According to harmonic transition-state theory on RPBE//rev-vdW-DF2, CH3CH(CH3)OH* → CH3CH(CH3)O* + H* on Mo(110) already carrying 1.8 × 10¹⁴ CH2CHCHCH2/cm² (A = 1.12 nm²) (remark: the layer has a lower arrangement that the search missed; any barrier to entering the layer is left out; may be too fast, as any rise to the separated fragments isn't counted) has a base-10 logarithm of the reaction probability per incident gas molecule at 300 °C, if not blocked by the layer of -7.6.
At the harmonic transition-state theory on RPBE//rev-vdW-DF2 level, the surface step chd* → cyclo[CH2CHCHCHCHCH]* + H* on the Rh(111) surface carrying 9.9 preadsorbed F per nm² (1.01 nm² cell, chd: 1,3-cyclohexadiene) (remark: any barrier to entering the layer is left out; may be too fast, as any rise to the separated fragments isn't counted) shows a base-10 logarithm of the reaction probability per incident gas molecule at 300 °C, if not blocked by the layer of -3.1.
According to harmonic transition-state theory on rev-vdW-DF2, Ir(CH2CHCH2)3* → Ir(CH2CHCH2)2(CH2CCH2)* + H* on Ir(111) already carrying 5.6 × 10¹⁴ NH/cm² (A = 1.61 nm²) (remark: this method missed its lab check on clean surfaces' barriers; the layer has a lower arrangement that the search missed; the search may have missed a lower arrangement of the layer; any barrier to entering the layer is left out; may be too fast, as any rise to the separated fragments isn't counted) has a base-10 logarithm of the reaction probability per incident gas molecule at 300 °C, if not blocked by the layer of -5.3.
At the harmonic transition-state theory on r²SCAN+rVV10//rev-vdW-DF2 level, the reaction Ru(C2H5)Cp(CO)2* → Ru(C2H5)Cp(CO)* + CO* on Ru(10-15) precovered with 8.9 CO per nm² (A = 1.69 nm²) (remark: the same calculation in rev-vdW-DF2 missed its lab check on clean surfaces' barriers; any barrier to entering the layer is left out; may be too fast, as any rise to the separated fragments isn't counted) shows a base-10 logarithm of the reaction probability per incident gas molecule at 300 °C, if not blocked by the layer of 0.0.